Calculated properties

At the rev-vdW-DF2 level, As4O2Se3S (space group Cm) (remark: doubtful: the cell and its end members may not have kept one structure) shows a formation energy referenced to the C2/m phases of As2OS2 and As2OSe2 of -0.338 meV atom⁻¹.